* LaF3(0001), ligand transfer F* + CF3COOH → CF3COO* + HF, which hands CF3COO to a top La atom (originally bonded to 9 F), 1.33 nm² cell: r²SCAN+rVV10 (remark: the saddle covers only part of the step; the saddle may be that of another motion) q_TS(La) of the reacting atom (Bader) 2.39 e, q_TS(F) of the reacting atom (Bader) -0.76 e, q_TS(H) of the reacting atom (Bader) 0.73 e